DFT results

When Y$_{15}$Si$_9$C (P6$_3$mc) is calculated with DFT (r2SCAN), the DOS at E$_F$ is 0.56 per eV per atom.
As measured, Rb2UF6 (phase not stated) has a refractive index of 1.473 (least principal value). When Rb2UF6 (Immm) is calculated with r2SCAN+U shifted to the HSE06 gap, the long-wavelength limit of the optical refractive index n$_∞$ is 1.49, the clamped-ion dielectric permittivity ε(∞) is 2.21, the index of refraction at 589 nm is 1.50, the optical birefringence (λ → ∞) is 0.018, the optical birefringence at 589 nm is 0.018 and the constringence is 76.
We ran DFT (r2SCAN) on HfZr2Si2 (P4/mbm) and found that its average interband ε₂ between 800 and 2500 nm is 29.
When NaGe$_2$N$_3$ (Cmc2$_1$) is calculated with GW (G0W0 from r2SCAN), the computed band gap E$_g$ is 4.39 eV.